Computed values

DFT (PBEsol) run on α-cristobalite SiO2(101) with 4.9 single silanols per nm², band of the Mo-N stretch of NH bonded to Mo and N (one mode per cell) at the reacting site after the step O-MoCl4* + N2H4 → O-MoCl3(NHNH2)* + HCl (earlier: MoCl5 binds at O-H and loses Cl as HCl), 1.6 nm² cell (remark: the product may have lower forms) finished: mean length of the stretching bonds = 1.943 Å